First-principles data

Q: What does PBEsol ΔSCF on r2SCAN+rVV10 geometries give for a Cl atom (in C2H5Cl3Mo; bonded to Mo; accepting an H bond from O) of the adsorbed product of the step O-MoCl4* + BEt3 → O-MoEtCl3* + BEt2Cl (earlier: MoCl5 binds at O-H and loses Cl as HCl) on (101)-oriented α-cristobalite SiO$_2$ with a single-silanol surface concentration of 4.9 × 10¹⁴ cm⁻² (at a coverage of 0.61/nm²) (remark: its lab check passed, but had no case like this; the product may have lower forms)?
A: The Cl 2p3/2 core ionization energy (relative to the vacuum level of the surface with no adsorbate, calibrated using one experimental peak) is 205.23 eV.

Q: What does ωB97X-D3(BJ) give for gaseous Rh(MeCp)2⁺ (singlet, cation of: bis(methylcyclopentadienyl)rhodium)?
A: The zero-point energy is 6.218 eV.

Task: estimate the rev-vdW-DF2 result for MoO2I2 (C2/c) (remark: not checked against measurements; has imaginary modes).
Answer: E$_{form}$ (from solid Mo and O₂ gas and I₂ gas) -1.37 eV/atom

Task: estimate the r²SCAN result for an O vacancy in amorphous In-Ga-Zn oxide (In:Ga:Zn = 3:1:2) (mean over O sites bonded to 1 In + 3 Zn) (remark: a learned potential made the glass; not checked against measurements).
Answer: ΔE relative to the O-site average, q = +2 -0.19 eV

Task: estimate the PBEsol on rescaled r2SCAN geometries result for cleavage on the (110) plane of CdTe (F-43m) (cut between atomic planes 2.32 Å apart, with Cd and Te outermost on both sides) (remark: not checked against measurements).
Answer: work of cleavage into two relaxed (1×1) surfaces 0.550 J m⁻², sum of the unrelaxed surface energies of the two cleavage faces (γ$_1$ + γ$_2$) 1.033 J m⁻² and critical stress σ$_c$ for rigid cleavage, estimated at the r²SCAN peak-stress opening 7.05 GPa

Q: What does PBEsol on r2SCAN+rVV10 geometries give for 180° domain wall on (100) in ferroelectric orthorhombic Pca2_1 HfO$_2$ with N substituted for O at the wall (tetragonal mode in phase across the wall, in-register polar layers, -1 charge state, defect position (0.25, 0.25, 0.25) in nonpolar parent cell units, O site of coordination number 4, one defect every 51 Å² of wall, non-crossing wall motion (O within its cation tetrahedron)) (remark: not checked against measurements; depends on the cell's width)?
A: The total barrier to moving the same area of domain wall with no defect present is 0.321 eV.

Task: estimate the RPBE//r2SCAN+rVV10 result for the reaction GeH3CH3(g) → GeH2CH3* + H* (dissociative adsorption) at the two atoms of one dimer (bare Si and bare Si) on otherwise hydrogen-terminated Si(001) 2x1 surface (in-plane supercell area 2.36 nm²) (remark: r2SCAN+rVV10 missed its lab check on barriers).
Answer: E$_a$ from the adsorbed state 0.34 eV, E$_{TS}$ relative to separated reactants 0.31 eV and reverse barrier 2.15 eV

Task: estimate the r2SCAN ΔSCF result for an In atom (neighbours O at 2.03, 2.09, 2.11, 2.22 and 2.26 Å; nearest metal Zn at 3.07 Å; 2.07 Å from the defect) at an O vacancy (charge +2; the missing O was bonded to 3 In; nearest metals In at 2.1 Å, In at 2.2 Å, In at 2.2 Å, Zn at 3.0 Å and In at 3.2 Å) in amorphous InGaZnO4 (remark: not checked against measurements; a learned potential made the glass; without the cell's charged background, about 0.2 eV higher per unit of positive charge).
Answer: ΔBE(In 3d) relative to the In mean in the defect-free film 0.27 eV

Task: estimate the GGA-PBEsol result for Ta at the Σ11 [1$\bar{1}$0] symmetric tilt grain boundary with (113) boundary plane in fcc Rh (solute coverage of 1.19 nm⁻²) (remark: the same calculation in r2SCAN missed its lab check; the solute's site lies off the boundary plane).
Answer: impurity segregation energy at its preferred segregation site, relative to its preferred site in bulk rhodium (negative if bound) -0.04 eV

Q: What does r2SCAN+rVV10 give for polar orthorhombic (Pca21) Hf$_{0.5}$Zr$_{0.5}$O$_2$ with Sr on 3.12% of the cation sites and compensating vacancies on 1.56% of the O sites (Zr$_{16}$Hf$_{15}$SrO$_{63}$ SQS (one configuration), (001) film, in-plane strain -3% biaxial, single domain, long axis labelled 1, polarization axis labelled 3 with its sense taken from the fluorite parent) (remark: not checked against measurements; functionals disagree widely)?
A: The piezoelectric coefficient e$_{33}$ is -0.69 C/m2.

Q: What does PBEsol ΔSCF on r2SCAN+rVV10 geometries give for an I atom (bonded to Si; one of 4 alike) of gaseous silicon tetraiodide (SiI4) (isolated molecule)?
A: The I 3d5/2 binding energy (referenced to the vacuum level, calibrated to one measured line) is 626.51 eV and the I 3d5/2 binding energy shift relative to I bonded to H in gas-phase HI is -1.05 eV.

Task: estimate the harmonic transition-state theory on RPBE//rev-vdW-DF2 result for the reaction Mo((CH3)3CN)2(N(CH3)2)(NH2)* → Mo((CH3)3CN)2(NH2)* + N(CH3)2* on Mo/N-terminated β-Mo2N(001) (remark: the program warned about an electronic state).
Answer: log10 k$_f$(200 °C) in s⁻¹ 2.7, log10 k$_f$(300 °C) in s⁻¹ 4.6, log10 k$_f$(400 °C) in s⁻¹ 5.9 and 300 °C reverse rate constant per site at unit coverages, log10(k/s⁻¹) 6.8

Task: estimate the HSE06 band edges on the r2SCAN+rVV10 line-up result for a shorted Hf$_{0.5}$Zr$_{0.5}$O$_2$ FeCAP (Pca21 phase, (001) orientation) with TaN(110) on both sides (8 cation layers, ordered alloy, rock-salt TaN strained to match the film, abrupt interfaces, single domain, polarization referenced to cubic fluorite) (remark: this method missed its lab check).
Answer: electron Schottky barrier height with polarization pointing away from the interface 2.06 eV, n-type Schottky barrier with polarisation pointing towards the interface 1.39 eV, φ$_{Bp}$ at the interface where P points from the electrode into the film 3.69 eV and Schottky barrier for holes Φ$_{Bp}$ (P toward the contact) 4.36 eV

Task: estimate the scalar-relativistic PBE0 result for the Be + Cd system (two neutral atoms in free space) (lowest state found, E(AB) − E(A) − E(B)) (remark: not checked against measurements).
Answer: E$_{int}$ at R = 0.4 Å 776.0 eV, E$_{int}$ at R = 0.45 Å 566.6 eV, E$_{int}$ at R = 0.5 Å 426.0 eV, E$_{int}$ at R = 0.6 Å 255.5 eV, E$_{int}$ at R = 0.7 Å 156.9 eV and E$_{int}$ at R = 0.8 Å 95.89 eV

Task: estimate the GGA-PBEsol result for AlN in the flat-layer P6_3/mmc-type hexagonal structure (planarity imposed), 16.7% of cation sites occupied by Sc (fully relaxed, single Al$_{40}$Sc$_8$N$_{48}$ SQS).
Answer: a-axis length 3.368 Å and c 4.208 Å

Q: What does transition-state theory on rev-vdW-DF2//r2SCAN+rVV10 give for the reaction C6H4N3* + H2 → benzotriazole + H* at a full inhibitor layer of benzotriazole (bound by benzotriazole → C6H4N3* + ½ H2; 4.7 per nm²) on bare copper(111) (at a gas pressure of 10 Pa, in a 1.48 nm² simulation cell) (remark: r2SCAN+rVV10 missed its lab check on layers' densities and losses; other bonds change too)?
A: The log₁₀ of the net reaction rate per surface site (s⁻¹) at 150 °C, side reactions ignored is -4.2, the log₁₀ of the net reaction rate per surface site (s⁻¹) at 250 °C, side reactions ignored is -2.9, the log₁₀ of the net reaction rate per surface site (s⁻¹) at 350 °C, side reactions ignored is -2.1 and the log₁₀ of the net reaction rate per surface site (s⁻¹) at 450 °C, side reactions ignored is -1.4.